First-principles data

La2PtPdP2 [P-6m2] was studied in SG4, where its electronic DOS in a window of about ±0.4 eV centered on the Fermi energy equals 0.400 states/eV per atom.